Crystal & Symmetry & Case & Method & Result \\
\hline
orthorhombic Sb2Se3 & Pnma & Si on Sb's site, on the 4c site with 5 Se neighbours at a mean 2.84 Å & r²SCAN+rVV10 & nearest-neighbour Si–Se distance, charge state +1 2.26 angstrom; Δr(Si) from the lattice site, q = +1 0.99 angstrom \\
monoclinic As$_{2}$Se$_{3}$ (arsenic selenide) & C2/m & Si$_{Se}$ defect, Wyckoff position 4i, 3-fold coordinated by As, average bond length 2.64 Å & HSE06 & nearest-neighbour Si–Se distance, charge state 0 2.35 angstrom; Δr(Si) from the lattice site, q = 0 0.91 angstrom; nearest-neighbour Si–As distance, charge state -2 2.40 angstrom; Δr(Si) from the lattice site, q = -2 0.18 angstrom \\